AuSbOS (space group P2₁) | r2SCAN+SOC | magnitude of the valence-band spin splitting: 59 meV | magnitude of the conduction-band spin splitting: 15 meV
CaCe₂PN₅ (space group I4/mcm) | r2SCAN+SOC | magnitude of the valence-band spin splitting: 0.00 meV | linear-in-k valence-band spin-splitting parameter: 0.00 eV Å | magnitude of the conduction-band spin splitting: 0.00 meV | linear spin-splitting coefficient of the conduction band: 0.00 eV Å
CsKSn₂O₃ (space group R-3m) | r2SCAN+SOC | magnitude of the valence-band spin splitting: 0.00 meV | linear-in-k valence-band spin-splitting parameter: 0.00 eV Å | magnitude of the conduction-band spin splitting: 0.00 meV | linear spin-splitting coefficient of the conduction band: 0.00 eV Å
BiPtSbO₆ (space group P-31c) | r2SCAN+SOC | magnitude of the valence-band spin splitting: 0.00 meV | linear-in-k valence-band spin-splitting parameter: 0.00 eV Å | magnitude of the conduction-band spin splitting: 0.00 meV | linear spin-splitting coefficient of the conduction band: 0.00 eV Å
LiAgO (space group I4/mmm) | r2SCAN+SOC | magnitude of the valence-band spin splitting: 0.00 meV | linear-in-k valence-band spin-splitting parameter: 0.00 eV Å | magnitude of the conduction-band spin splitting: 0.00 meV | linear spin-splitting coefficient of the conduction band: 0.00 eV Å
C₂₀H₁₆N₄O₄ (space group P-1) | r2SCAN+SOC | magnitude of the valence-band spin splitting: 0.00 meV | linear-in-k valence-band spin-splitting parameter: 0.00 eV Å | magnitude of the conduction-band spin splitting: 0.00 meV | linear spin-splitting coefficient of the conduction band: 0.00 eV Å
AcHAt₂ (space group R3m) | r2SCAN+SOC | magnitude of the valence-band spin splitting: 4 meV | linear-in-k valence-band spin-splitting parameter: 0.08 eV Å | magnitude of the conduction-band spin splitting: 0.00 meV
C₇H₈CuIN₂O₂ (space group P-1) | r2SCAN+SOC | magnitude of the valence-band spin splitting: 0.00 meV | linear-in-k valence-band spin-splitting parameter: 0.00 eV Å | magnitude of the conduction-band spin splitting: 0.00 meV | linear spin-splitting coefficient of the conduction band: 0.00 eV Å
MgHfCl₆ (space group P-31c) | r2SCAN+SOC | magnitude of the valence-band spin splitting: 0.00 meV | linear-in-k valence-band spin-splitting parameter: 0.00 eV Å | magnitude of the conduction-band spin splitting: 0.00 meV | linear spin-splitting coefficient of the conduction band: 0.00 eV Å
Cs₄HgSb₂ (space group R-3m) | r2SCAN+SOC | magnitude of the valence-band spin splitting: 0.00 meV | linear-in-k valence-band spin-splitting parameter: 0.00 eV Å | magnitude of the conduction-band spin splitting: 0.00 meV | linear spin-splitting coefficient of the conduction band: 0.00 eV Å
RbKMg₂H₆ (space group P4/mmm) | r2SCAN+SOC | magnitude of the valence-band spin splitting: 0.00 meV | linear-in-k valence-band spin-splitting parameter: 0.00 eV Å | magnitude of the conduction-band spin splitting: 0.00 meV | linear spin-splitting coefficient of the conduction band: 0.00 eV Å
half-Heusler TaPtGa | r2SCAN+SOC | magnitude of the valence-band spin splitting: 320 meV | magnitude of the conduction-band spin splitting: 0.00 meV | linear spin-splitting coefficient of the conduction band: 0.25 eV Å
K₂ZnBr₄ (space group P2₁) | r2SCAN+SOC | magnitude of the valence-band spin splitting: 0.00 meV | linear-in-k valence-band spin-splitting parameter: 0.05 eV Å | magnitude of the conduction-band spin splitting: 0.00 meV
C11H8N2 (space group Fdd2) | r2SCAN+SOC | magnitude of the valence-band spin splitting: 0.00 meV | magnitude of the conduction-band spin splitting: 0.00 meV
ThS₂ (space group Fm-3m) | r2SCAN+SOC | magnitude of the valence-band spin splitting: 0.00 meV | linear-in-k valence-band spin-splitting parameter: 0.00 eV Å | magnitude of the conduction-band spin splitting: 0.00 meV | linear spin-splitting coefficient of the conduction band: 0.00 eV Å
KNaHgTe₂ (space group I-4m2) | r2SCAN+SOC | magnitude of the valence-band spin splitting: 5 meV | linear-in-k valence-band spin-splitting parameter: 0.17 eV Å | magnitude of the conduction-band spin splitting: 10 meV | linear spin-splitting coefficient of the conduction band: 0.38 eV Å
Ca₆N₃Br₂Cl (space group P-3m1) | r2SCAN+SOC | magnitude of the valence-band spin splitting: 0.00 meV | linear-in-k valence-band spin-splitting parameter: 0.00 eV Å | magnitude of the conduction-band spin splitting: 0.00 meV | linear spin-splitting coefficient of the conduction band: 0.00 eV Å
C10H8Br4N2Pt (space group Pc) | r2SCAN+SOC | magnitude of the valence-band spin splitting: 15 meV | linear-in-k valence-band spin-splitting parameter: 0.19 eV Å | magnitude of the conduction-band spin splitting: 11 meV | linear spin-splitting coefficient of the conduction band: 0.13 eV Å
BaTiSiO5 (space group C2/c) | r2SCAN+SOC | magnitude of the valence-band spin splitting: 0.00 meV | linear-in-k valence-band spin-splitting parameter: 0.00 eV Å | magnitude of the conduction-band spin splitting: 0.00 meV | linear spin-splitting coefficient of the conduction band: 0.00 eV Å
C₁₄H₁₂MnNO₃ (space group P-1) | r2SCAN+SOC | magnitude of the valence-band spin splitting: 0.00 meV | linear-in-k valence-band spin-splitting parameter: 0.00 eV Å | magnitude of the conduction-band spin splitting: 0.00 meV | linear spin-splitting coefficient of the conduction band: 0.00 eV Å
KTlHgS₂ (space group P2/c) | r2SCAN+SOC | magnitude of the valence-band spin splitting: 0.00 meV | linear-in-k valence-band spin-splitting parameter: 0.00 eV Å | magnitude of the conduction-band spin splitting: 0.00 meV | linear spin-splitting coefficient of the conduction band: 0.00 eV Å
Cs₂PtTeO₆ (space group P-3m1) | r2SCAN+SOC | magnitude of the valence-band spin splitting: 0.00 meV | linear-in-k valence-band spin-splitting parameter: 0.00 eV Å | magnitude of the conduction-band spin splitting: 0.00 meV | linear spin-splitting coefficient of the conduction band: 0.00 eV Å
RbTaI₆ (space group F-43m) | r2SCAN+SOC | magnitude of the valence-band spin splitting: 0.00 meV | magnitude of the conduction-band spin splitting: 0.00 meV
Na₂CeGeTe₄ (space group P2/m) | r2SCAN+SOC | magnitude of the valence-band spin splitting: 0.00 meV | linear-in-k valence-band spin-splitting parameter: 0.00 eV Å | magnitude of the conduction-band spin splitting: 0.00 meV | linear spin-splitting coefficient of the conduction band: 0.00 eV Å